Calculated properties

Formula	Theory	Remark	Largest local magnetic moment (spin contribution) [μ_B]	lab value
orthorhombic SRO	HSE03	doubtful: differences from other cells or methods may come from unequal k-meshes, smearings or other settings	1.183	ordered moment = 1.4 μB (perovskite, for Ru, neutron diffraction)